r2SCAN meta-GGA predicts that ordered Sn0.125Ge0.125Si0.75O2 (C2) (remark: doubtful: it includes the strain energy of another functional's geometry) has a ΔH_mix relative to GeSi3O8 (C2) and SnSi3O8 (C2) of 0.975 meV/atom.